Computed values

DFT (r2SCAN) run on rhombohedral Ga5Ge2Bi [R-3m] finished: ρ_calc = 6.99 g/cc, E_hull (compound itself excluded from the hull) = 169 meV/atom, cohesive energy = 2.87 eV per atom, density of states at the Fermi level = 0.43 per eV per atom